Computed values

[r²SCAN+D3(BJ)] triclinic C7H5Br2NO2 (P-1, triclinic), [001] axis strained by +3%, remaining dimensions unchanged (remark: doubtful): conduction-band effective mass = 6.00 mₑ